Computed values

Task: estimate the DFT-LDA result for a Te-on-In substitution (TeIn) in wurtzite InSb (5.56% Te-doped) (remark: doubtful).
Answer: total spin magnetic moment of the cell 0.257 μ_B and maximum local spin moment 0.083 μ_B

Q: What does DFT (r2SCAN) give for a Pb-on-Sc substitution (PbSc) in thortveitite-type Sc2Ge2O7 (25% Pb-doped)?
A: The total spin magnetic moment of the cell is 0.969 μ_B and the maximum local spin moment is 0.199 μ_B.